Simulation summary

Compound, Space group, System, Theory, Remark, Result
CSi5, C2/m, "P substituting for C, 1 in 6", GFN1-xTB (tight binding), -, density of states within about 0.4 eV of the Fermi level 0.184 states/eV per atom
GeSb₂Se₂Te₂, R3̄m, "bromine-for-selenium substitution, 1-in-8 replacement", TPSS, -, density of states within about 0.4 eV of the Fermi level 0.322 states/eV per atom
CuAu7, Fm-3m, "neutral N interstitial, 32-atom cell", optB88-vdW, -, density of states within about 0.4 eV of the Fermi level 0.348 states/eV per atom
CuAl₂, P3̄m1, "neutral vacancy on the aluminum sublattice, +2% equibiaxial strain in (0001) ∥ cubic {111}, supercell size: 27 atoms", DFT (PBE), doubtful, density of states within about 0.4 eV of the Fermi level 0.359 states/eV per atom
MoPtO₄, Cmmm, -, DFT (PBEsol), -, density of states within about 0.4 eV of the Fermi level 0.385 states/eV per atom
Ta₂AsP, Imm2, "zirconium-for-tantalum substitution (next to 2 As and 4 P), 1-in-18 replacement", DFT (PBE), -, density of states within about 0.4 eV of the Fermi level 0.229 states/eV per atom
InBTeF₄, F4̄3m, -, rev-vdW-DF2, -, density of states within about 0.4 eV of the Fermi level 0.180 states/eV per atom
B2 RhAl, -, "molybdenum-for-aluminum substitution, doped with 25% molybdenum", WC, -, density of states within about 0.4 eV of the Fermi level 0.872 states/eV per atom; spin polarisation near the Fermi level 29.22 %; net spin moment of the cell 1.734 μB; largest spin moment on one atom 1.185 μB